DFT results

Task: estimate the r²SCAN+D3(BJ) result for Zr2TeSe [Imma].
Answer: DOS within ~0.4 eV of EF 0.548 states/eV per atom and enthalpy of mixing ΔH_mix from the P4/nmm end members ZrSe and ZrTe 28.32 meV/atom

Task: estimate the r²SCAN+rVV10 result for Co3Ir [P-6m2].
Answer: DOS within ~0.4 eV of EF 0.871 states/eV per atom, spin polarization near EF -45.35 % and maximum local spin moment 1.996 μB

Task: estimate the r2SCAN result for Ca2PtBi3 [R32] (remark: doubtful: this method may have relaxed the cell to another structure than the given one).
Answer: DOS within ~0.4 eV of EF 0.553 states/eV per atom, Hill-averaged shear modulus GH 6.77 GPa, VRH-averaged elastic modulus E 18.74 GPa and highest Γ-point phonon frequency of the simulation cell 201.1 cm^-1

Task: estimate the r2SCAN result for Sr3NbSn2O9 [P-3m1] (on the lattice of Ba3NbSn2O9).
Answer: DOS within ~0.4 eV of EF 0.310 states/eV per atom

Task: estimate the vdW-DF-cx result for rock salt cadmium selenide.
Answer: DOS within ~0.4 eV of EF 0.318 states/eV per atom

Q: What does BEEF-vdW give for Y2Sc2As3S [Cmmm]?
A: The DOS within ~0.4 eV of EF is 0.294 states/eV per atom and the highest Γ-point phonon frequency of the simulation cell is 298.2 cm^-1.

Q: What does AM05 give for Al3Te2Se [C2/m]?
A: The DOS within ~0.4 eV of EF is 0.405 states/eV per atom.

Task: estimate the PBEsol result for ScTiZr6Cu4 [I4mm].
Answer: DOS within ~0.4 eV of EF 0.739 states/eV per atom

Task: estimate the LDA result for SrMnCoAs2 [F222].
Answer: DOS within ~0.4 eV of EF 0.829 states/eV per atom and maximum local spin moment 0.665 μB

Task: estimate the PBEsol result for Y2AlSi2 [C2/m].
Answer: DOS within ~0.4 eV of EF 0.475 states/eV per atom

Task: estimate the LDA result for Ga7AlN5As3 [P3m1] (-4.5% (0001) biaxial strain, out-of-plane dimension fixed).
Answer: DOS within ~0.4 eV of EF 0.112 states/eV per atom

Task: estimate the LDA result for CoGe2 (cobalt digermanide) [Cmce] (under biaxial strain of +1.5% in the (100) plane).
Answer: DOS within ~0.4 eV of EF 0.486 states/eV per atom, E(ε) − E(0) 5.187 meV/atom and avg. in-plane stress (+ = tension) 3.921 GPa